First-principles data

4H-SiC, As–Be complex (As_Si–Be_Si), 4H polytype, charge 0, spin 1/2, on the hexagonal site of Si and the quasi-cubic site of Si, about C1 symmetry, nucleus: Be with 3 C at 1.81 to 1.84 Å, part of the defect, 2.26 Å from the atom with the most spin
functional: r2SCAN on HSE06 geometries
⁹Be isotropic hyperfine interaction constant a: 3.77 MHz
⁹Be dipolar HFC constant A_dip (A∥ = A_iso + 2A_dip): -1.45 MHz
⁹Be nuclear quadrupolar coupling constant CQ: 1.57 MHz
spin-up minus spin-down electron count in the atom's Voronoi cell: 0.052 electrons

h-BN (P6_3/mmc, hexagonal), Be-on-B substitution (Be_B), at the measured lattice, charge 0, spin 1/2, about C2v symmetry, nucleus: Be with 3 N at 1.54 to 1.58 Å, part of the defect, 1.58 Å from the atom with the most spin
functional: DFT-HSE06
⁹Be isotropic hyperfine interaction constant a: 3.96 MHz
⁹Be dipolar HFC constant A_dip (A∥ = A_iso + 2A_dip): -0.87 MHz
⁹Be nuclear quadrupolar coupling constant CQ: 2.41 MHz
EFG asymmetry parameter η: 0.26
spin-up minus spin-down electron count in the atom's Voronoi cell: -0.009 electrons
s-orbital spin population in the atom's PAW sphere: -0.003 electrons

wurtzite AlN (P63mc), Be on Al's site next to Hf on Al's site, charge -1, spin 1/2, about C1 symmetry, nucleus: Be with 4 N at 1.77 to 1.94 Å, part of the defect, 2.92 Å from the atom with the most spin
functional: DD-PBE0 on HSE06 geometries
⁹Be isotropic hyperfine interaction constant a: -0.72 MHz
⁹Be dipolar HFC constant A_dip (A∥ = A_iso + 2A_dip): -0.21 MHz
⁹Be nuclear quadrupolar coupling constant CQ: 0.42 MHz
spin-up minus spin-down electron count in the atom's Voronoi cell: 0.004 electrons